First-principles data

t-phase (P42/nmc) ZrO₂ with Gd and Sc dopants on 6.25% and 6.25% of the cation sites and compensating vacancies on 3.12% of the O sublattice, stress-free, one quasi-random Zr28Gd2Sc2O62 cell by HSE06 on r2SCAN+rVV10 geometries (remark: not checked against measurements; a more distorted form of the stress-free polar phase is lower; 4f levels left out) => highest occupied energy level vs. that of the polar Pca2_1 polymorph, aligned on the anions -0.16 eV, E_CBM − E_CBM(polar Pca21 phase), aligned at the anions 0.36 eV
Co/Si-terminated CoSi₂(110) with an adlayer of O atoms, 1.21 nm² cell by RPBE//rev-vdW-DF2 (remark: not checked against measurements; the surface itself rearranges; at best metastable in rev-vdW-DF2; the program warned about an electronic state; may be far too high, as forms that rebuild the surface were set aside) => E_f per adsorbate at 19.8 nm⁻² (average, referenced to O₂(g)) -2.69 eV
hydroxylated m-ZrO₂(-111), bridging OH coverage 4.5 nm⁻², reaction O-H* + MoCl5 → O-MoCl4* + HCl at a full inhibitor layer of bis(dimethylamino)dimethylsilane (bound by SiMe2(NMe2)2 + H* → SiC4H12N* + C2H7N; 2.3 per nm²), less one molecule per cell,, 1.33 nm² cell by rev-vdW-DF2//r2SCAN+rVV10 (remark: not checked against measurements) => saddle-point energy relative to the isolated reactants -1.52 eV, activation barrier from the adsorbed state 1.56 eV, change in transition-state energy on inhibition, inhibited minus uninhibited, most favourable site on each surface 0.18 eV, reaction energy from the separated reactants to the adsorbed products -2.72 eV, reaction energy from the separated reactants to the separated products -2.42 eV
zero-bias junction of w-Al₀.₆₇Sc₀.₃₃N(0001) with Ti-terminated TiN(111) on both sides, 8 cation planes thick, ordered alloy with zigzag chains of the rarer cation, rock-salt TiN strained to fit the film, abrupt single-domain model, with 1 N added for each outermost cation at its top interface, at the bottom electrode by TASK on r2SCAN+rVV10 geometries (remark: the same calculation in r2SCAN+rVV10 missed its lab check; the electrode is strained by up to 5.6%; an electrode reconstructed; includes any change in the interface's bonding) => change in electron barrier height on polarisation reversal (pointing away from the electrode minus towards it) -1.11 eV
OH-terminated amorphous Al₂O₃ (7.2 OH nm⁻²), O atom (in C2H4O; bonded to C, and to 2 Al of the surface) of reacted MeCHO (bonded to the surface, from which H2O came loose), coverage 0.90 per nm² by r2SCAN on r2SCAN+rVV10 geometries (remark: one small patch, and a learned potential made the glass; the surface is metastable, as it has a lower form; other products may be lower) => ground-state q_Bader(O) -1.41 e, net Bader charge of the core-ionized oxygen atom, core-hole charge included -0.82 e, Bader electrons gained by the adsorbate upon core-hole creation (overestimates the charge transfer) 0.26
oxidation of the In–As bond in In(OH)₂(H₂O)-AsH₂ (a cluster model of InAs) by aqueous H₂O₂ in the presence of H₃O⁺, 3 further explicit waters, etchant at 1 mol/L, its parts already together, an alternative to the lowest path found, multistep oxidation by ωB97M-V/SMD//B3LYP-D4 (remark: this method missed its lab check; the vibrations don't confirm a saddle; probably too high, as this functional overestimates saddles with a long O-O bond; the metal has fewer neighbors than in many solids, so may react far more easily than its film; the metal may hold too few waters; ωB97M-V's barriers on metals are below measured ones) => ΔG‡(25 °C, largest rise from reactants or any earlier minimum) 128.0 kJ/mol
α-cristobalite SiO₂(101) surface with 4.9 single silanol groups per nm², surface O atom (bonded to H and Si, and to Al of the adsorbate; 0.2 Å above the adsorbate-free surface's top heavy atom) beside the adsorbed product of the step O-SiMe3* + Al2Me6 → O-Al2Me5* + SiMe4 (earlier: SiMe3(NMe2) binds at O-H and loses NMe2 as HNMe2), coverage 0.61 per nm² by HSE06 ΔSCF on r2SCAN+rVV10 geometries (remark: its lab check passed, but had no case like this; the product may have lower forms) => O 1s binding energy (referenced to the vacuum level of the adsorbate-free surface, calibrated to one measured line) 540.03 eV, O 1s BE shift from the substrate signal 2.08 eV
beta-Ga₂O₃ in #12, oxygen divacancy, charge 0, on the O site with 3 Ga at 1.84 to 1.94 Å, atom: Ga with 5 O at 1.89 to 2.03 Å, 2.1 Å from the defect by HSE06 ΔSCF on r2SCAN geometries (remark: such values missed their lab check, which had only other elements) => Ga 2p core-level shift relative to the same site in the perfect crystal 0.17 eV, Ga 2p core-level shift with respect to the site-averaged pristine bulk value 0.13 eV